Simulation summary

compound & symmetry & method & result \\
\hline
tetragonal Zr3Ge2 & P4/mbm & r²SCAN & specific surface energy of the easiest face in its most favourable termination 1.70 J m-2 \\
NaCl-type ScP & - & r²SCAN & specific surface energy of the easiest face in its most favourable termination 0.84 J m-2; electron work function for the energetically most favorable surface orientation and termination 4.39 eV \\
CrB-type SrGe & Cmcm & r2SCAN+rVV10 & specific surface energy of the easiest face in its most favourable termination 0.53 J m-2; electron work function for the energetically most favorable surface orientation and termination 2.00 eV \\
monoclinic ScHf3Si4 & Pm & r²SCAN & specific surface energy of the easiest face in its most favourable termination 1.35 J m-2; electron work function for the energetically most favorable surface orientation and termination 3.44 eV \\
tetragonal BiIn4Te3 & I4/mmm & r2SCAN+rVV10 & specific surface energy of the easiest face in its most favourable termination 0.39 J m-2; electron work function for the energetically most favorable surface orientation and termination 4.22 eV \\
orthorhombic CuAsTe & Pnma & r2SCAN+rVV10 & specific surface energy of the easiest face in its most favourable termination 0.44 J m-2; electron work function for the energetically most favorable surface orientation and termination 4.30 eV \\
WC-type ZrSe & - & r²SCAN & specific surface energy of the easiest face in its most favourable termination 1.20 J m-2; electron work function for the energetically most favorable surface orientation and termination 3.99 eV \\
α-HfSb2 & - & r²SCAN & specific surface energy of the easiest face in its most favourable termination 0.44 J m-2; electron work function for the energetically most favorable surface orientation and termination 4.78 eV \\